First-principles data

Cl at the Σ5 (310)[001] symmetric tilt grain boundary in fcc Ir, substituting for Ir 0.2 Å from the boundary plane, one solute atom per 0.94 nm²
functional: r²SCAN
remark: this method missed its lab check
ΔE_seg (bulk Ir substitutional reference, negative = exothermic segregation): -2.01 eV

P at the Ir/TiN coincidence phase boundary with (111) planes facing each other and N-terminated TiN, one impurity atom per 1.02 nm², near-coincidence match of 16:13 surface cells, in-plane rotation 13.9°, misfit accommodated by straining TiN 0.8% and 0.8%
functional: RPBE
remark: not checked against measurements; an idealized interface, with no sites tried inside the TiN
minimum segregation energy over all sites, relative to a substitutional site in bulk Ir (negative if bound): -2.44 eV